{"formula": "SrMgO₂", "sg": "P3₁21", "xc": "DFT-PBEsol", "Debye temperature ΘD from the average sound velocity [K]": 423.2}
{"formula": "CoIn₈", "sg": "P6̄2m", "case": "(101̄0)-oriented surface, 6.7 Å film", "xc": "PET-OMat-S (machine-learned potential)", "surface energy per unit area [J m⁻²]": 0.35}